| Formula | Method | Remark | E_c − E_F at the interface [eV] | E_F − E_v at the interface [eV] |
|---|---|---|---|---|
| trigonal SiTe2(0001)/rhombohedral RbYS2(10-14) stack | r2SCAN+rVV10 with HSE06 band edges | this method failed a lab check: a barrier's change between two metals on one substrate | 2.54 | 0.676 |
| ML PtTe2 contacted by ZrSiS | r2SCAN+rVV10 with HSE06 band edges | this method failed a lab check: a barrier's change between two contacts, against spectra | 0.851 | -0.200 |
| Fm-3m ZrC(100) on P-3m1 Nd2O3(0001) | r2SCAN+rVV10 with HSE06 band edges | this method failed a lab check: a barrier's change between two metals on one substrate; 4f levels left out | 2.36 | 2.92 |
| C2/m CuAl(001) on P4mm PbTiO3(100) | r2SCAN+rVV10 with HSE06 band edges | this method failed a lab check: a barrier's change between two metals on one substrate | 0.277 | 2.58 |
| Fddd TiSi2(010) on P42/nmc HfO2(001) | r2SCAN+rVV10 with HSE06 band edges | this method failed a lab check: a barrier's change between two metals on one substrate | 1.68 | 4.62 |
| ErAs/Ga2AsP(001) contact | r2SCAN with HSE06 band edges | this method failed a lab check: a barrier's change between two contacts on one III–V crystal; this method failed a lab check: a barrier's change between two nitrides or other such compounds on Si or Ge; 4f levels left out | 1.38 | 0.423 |
| cubic K(111)/rhombohedral RbLaO2(0001) stack, coincidence cell 2 | r2SCAN+rVV10 with HSE06 band edges | this method failed a lab check: a barrier's change between two metals on one substrate | 1.54 | 3.20 |
| cubic Ni3Si(110)/orthorhombic SrCaSn(100) stack | r2SCAN+rVV10 with HSE06 band edges | this method failed a lab check: a barrier's change between two metals on one substrate | 0.352 | 0.267 |